DFT results

Formula & Space group & System & Method & Remark & Result \\
\hline
Mo native oxide, modeled as a-MoO$_3$ with 4.1 OH/nm² & - & HfCl4 adsorbed on a full inhibitor layer of aniline (bound by aniline + OH* → C6H6N* + H2O; 2.7 per nm²), less one molecule per cell,, surface cell area 1.46 nm² & optB88-vdW//r²SCAN+rVV10 & not checked against measurements; one patch of a glass that a learned potential made & energy of molecular adsorption, with negative values meaning bound -1.40 eV \\
free pair of neutral indium and bismuth atoms & - & classical trajectories on the repulsive branch of the lowest potential curve found, at the stated c.m. energy & scalar-relativistic LDA & not checked against measurements & transport cross section at 100 eV 5.82 Å²; transport cross section at 300 eV 3.90 Å²; transport cross section at 1000 eV 2.28 Å²; transport cross section at 3000 eV 1.28 Å² \\
bare (-111) surface of monoclinic HfO$_2$ & - & etch step *HfF + HF(g) → *HfF-F + H (on 1 O) (HF splitting its H-F bond; once the site has reacted with 1 HF), 1.31 nm² supercell & HSE06-D3(BJ)//r²SCAN+rVV10 & not checked against measurements; a higher saddle may lie on the way; the saddle covers only a later part of the step; the saddle covers only part of the step & backward reaction barrier 0.01 eV \\
beta-Si$_3$N$_4$ & P6$_3$/m, hexagonal & N interstitial (N$_\text{i}$), charge +1, C1 symmetry, local vibrational mode: the 2nd highest of 2, mainly a stretch of Si-N, in a phonon gap & r²SCAN & its lab check passed, but had no case like this; the structure may be metastable in r2SCAN; may lie within the host's longitudinal optical band & harmonic wavenumber 773 cm-1; harmonic wavenumber after ¹⁴N → ¹⁵N isotopic substitution at the defect N atom 760 cm-1 \\